DFT results

| crystal | space group | system | method | remark | result |
|---|---|---|---|---|---|
| Cd4S3Se | No. 115 | - | r2SCAN | - | static dielectric constant 9.4 |
| Mg2Ge2P3As | C2 | - | r2SCAN | - | volume 22.7 Å³/atom |
| FrRuCl6 | R-3 | - | r2SCAN | not the ground state | volume 29.6 Å³/atom |
| LuAuO2 | No. 194 | - | MACE-MPA-0 (machine-learned potential) | - | elastic constant C44 22.13 GPa; Poisson's ratio (Hill average) 0.354 |
| ScPd2Zn3 | P4mm | - | PBEsol | - | formation energy -0.51 eV/atom |
| Pb3P4 | P-43m | - | PET-OMAD-S (machine-learned potential) | - | formation energy 0.40 eV/atom |
| Ni3PdIn4 | Im-3m | - | r2SCAN+rVV10 | - | volume 15.6 Å³/atom |
| W2Rh | No. 227 | - | rev-vdW-DF2 | - | lowest optical phonon at the zone centre (negative if imaginary) 44.88 cm⁻¹ |
| Cd2Zn4TeSSe4 | P1 | - | r2SCAN | - | volume 25.0 Å³/atom |
| Pd2CuAl | No. 139 | - | PET-OMat-S (machine-learned potential) | - | shear modulus (Hill average) 55.57 GPa; Young's modulus (Hill average) 149.2 GPa; elastic constant C11 221.2 GPa; elastic constant C12 112.1 GPa; elastic constant C13 142.1 GPa; elastic constant C33 183.8 GPa |
| AlB2As3 | No. 119 | at a pressure of 5 GPa | r2SCAN | without LO-TO splitting | highest zone-center phonon frequency 685 cm-1 |
| MnCo2Pb | Fm-3m | - | LDA | - | density of states within about 0.2 eV of the Fermi level 0.369 states/eV per atom; mean Fermi velocity 5.042 10⁵ m/s; spin polarisation near the Fermi level 60.23 %; largest spin moment on one atom 3.093 μB |